DFT results

a-Al$_2$O$_3$ slab with 7.2 surface OH per nm², tricarbonyl(cycloheptatriene)molybdenum adsorbed on a full inhibitor layer of ethanol (bound by EtOH + OH* → C2H5O* + H2O; 5.4 per nm²), 1.11 nm² supercell
functional: transition-state theory on ωB97M-V//r2SCAN+rVV10
remark: not checked against measurements; one patch of a glass that a learned potential made; the slab has a lower form; with estimated vibrations
activation energy of non-dissociative desorption at 250 °C (Arrhenius): 0.66 eV
log10 k$_{des}$ (k$_{des}$ in s⁻¹) for desorption of the intact molecule at 150 °C: 10.1
log10 k$_{des}$ (k$_{des}$ in s⁻¹) for desorption of the intact molecule at 250 °C: 11.6
log10 k$_{des}$ (k$_{des}$ in s⁻¹) for desorption of the intact molecule at 350 °C: 12.6

bare W(110), MoOCl4 adsorbed on a full inhibitor layer of ethanol (bound by EtOH → C2H5O* + ½ H2; 6.7 per nm²), less one molecule per cell,, 1.48 nm² cell
functional: transition-state theory on rev-vdW-DF2//r2SCAN+rVV10
remark: not checked against measurements; the inhibitors move aside, over an unknown barrier; the reference layer relaxed to a lower form; with estimated vibrations
activation energy of non-dissociative desorption at 400 °C (Arrhenius): 3.50 eV
log10 k$_{des}$ (k$_{des}$ in s⁻¹) for desorption of the intact molecule at 250 °C: -15.8
log10 k$_{des}$ (k$_{des}$ in s⁻¹) for desorption of the intact molecule at 400 °C: -8.2
log10 k$_{des}$ (k$_{des}$ in s⁻¹) for desorption of the intact molecule at 550 °C: -3.5

a-SiO$_2$ slab with 4.1 surface OH per nm², bis(2,4-dimethylpentadienyl)ruthenium adsorbed on a full inhibitor layer of bis(dimethylamino)dimethylsilane (bound by SiMe2(NMe2)2 + H* → SiC4H12N* + C2H7N; 2.1 per nm²), 1.45 nm² supercell
functional: transition-state theory on r2SCAN+rVV10
remark: not checked against measurements; one patch of a glass that a learned potential made; the slab has a lower form; with estimated vibrations
activation energy of non-dissociative desorption at 250 °C (Arrhenius): 0.76 eV
lg(A/s⁻¹) for desorption of the undissociated molecule, T = 250 °C: 18.9
log10 k$_{des}$ (k$_{des}$ in s⁻¹) for desorption of the intact molecule at 150 °C: 9.9
log10 k$_{des}$ (k$_{des}$ in s⁻¹) for desorption of the intact molecule at 250 °C: 11.6
log10 k$_{des}$ (k$_{des}$ in s⁻¹) for desorption of the intact molecule at 350 °C: 12.8

non-crystalline Si$_3$N$_4$ with 4.3 surface NH$_2$ and 4.3 surface NH per square nanometer, (diisopropylamino)silane adsorbed, 1.16 nm² supercell
functional: transition-state theory on ωB97M-V//r2SCAN+rVV10
remark: not checked against measurements; one patch of a glass that a learned potential made; the slab has a lower form
activation energy of non-dissociative desorption at 250 °C (Arrhenius): 0.67 eV
log10 k$_{des}$ (k$_{des}$ in s⁻¹) for desorption of the intact molecule at 150 °C: 9.8
log10 k$_{des}$ (k$_{des}$ in s⁻¹) for desorption of the intact molecule at 250 °C: 11.3
log10 k$_{des}$ (k$_{des}$ in s⁻¹) for desorption of the intact molecule at 350 °C: 12.3
log10 k$_{des}$ (k$_{des}$ in s⁻¹) for desorption of the intact molecule at 450 °C: 13.1

clean Ru(0001) surface, RuO4 adsorbed on a full inhibitor layer of hexanethiol (bound by HexSH → C6H13S* + ½ H2; 5.7 per nm²), 1.57 nm² supercell
functional: transition-state theory on optB88-vdW//r2SCAN+rVV10
remark: not checked against measurements; each molecule is taken to wait as the bound ion; the adsorbed precursor is ionized, so this holds only at about one per cell; with estimated vibrations
activation energy of non-dissociative desorption at 250 °C (Arrhenius): 1.00 eV
log10 k$_{des}$ (k$_{des}$ in s⁻¹) for desorption of the intact molecule at 150 °C: 3.4
log10 k$_{des}$ (k$_{des}$ in s⁻¹) for desorption of the intact molecule at 250 °C: 5.8
log10 k$_{des}$ (k$_{des}$ in s⁻¹) for desorption of the intact molecule at 350 °C: 7.3

clean Mo(110) surface, MoCl5 adsorbed on a full inhibitor layer of 1-octanethiol (bound by OctSH → C8H17S* + ½ H2; 5.9 per nm²), less one molecule per cell,, 1.54 nm² supercell
functional: transition-state theory on optB88-vdW//r2SCAN+rVV10
remark: not checked against measurements; each molecule is taken to wait as the bound ion; it binds more strongly between the inhibitors; the adsorbed precursor is ionized, so this holds only at about one per cell; the reference layer relaxed to a lower form; with estimated vibrations
activation energy of non-dissociative desorption at 400 °C (Arrhenius): 1.29 eV
log10 k$_{des}$ (k$_{des}$ in s⁻¹) for desorption of the intact molecule at 250 °C: 4.4
log10 k$_{des}$ (k$_{des}$ in s⁻¹) for desorption of the intact molecule at 400 °C: 7.2
log10 k$_{des}$ (k$_{des}$ in s⁻¹) for desorption of the intact molecule at 550 °C: 8.9

a-HfO$_2$ slab with 6.7 surface OH per nm², HfI4 adsorbed on a full inhibitor layer of (dimethylamino)trimethylsilane (bound by SiMe3(NMe2) + H* → SiC3H9* + C2H7N; 2.5 per nm²), 1.19 nm² supercell
functional: transition-state theory on HSE06-D3(BJ)//r2SCAN+rVV10
remark: not checked against measurements; one patch of a glass that a learned potential made; with estimated vibrations
activation energy of non-dissociative desorption at 250 °C (Arrhenius): 1.58 eV
log10 k$_{des}$ (k$_{des}$ in s⁻¹) for desorption of the intact molecule at 150 °C: 0.1
log10 k$_{des}$ (k$_{des}$ in s⁻¹) for desorption of the intact molecule at 250 °C: 3.7
log10 k$_{des}$ (k$_{des}$ in s⁻¹) for desorption of the intact molecule at 350 °C: 6.1

bare TiN(100), HCOOH adsorbed, 1.16 nm² cell
functional: transition-state theory on r2SCAN+rVV10
remark: not checked against measurements
activation energy of non-dissociative desorption at 250 °C (Arrhenius): 1.15 eV
lg(A/s⁻¹) for desorption of the undissociated molecule, T = 250 °C: 17.1
log10 k$_{des}$ (k$_{des}$ in s⁻¹) for desorption of the intact molecule at 150 °C: 3.4
log10 k$_{des}$ (k$_{des}$ in s⁻¹) for desorption of the intact molecule at 250 °C: 6.1
log10 k$_{des}$ (k$_{des}$ in s⁻¹) for desorption of the intact molecule at 350 °C: 7.8
log10 k$_{des}$ (k$_{des}$ in s⁻¹) for desorption of the intact molecule at 450 °C: 9.1